HfSSeSi₂Zr (Imm2) / DFT (r2SCAN) / mixing energy relative to Zr₂Si₂SeS and Hf₂Si₂SeS in the P4mm structure 0.322 meV per atom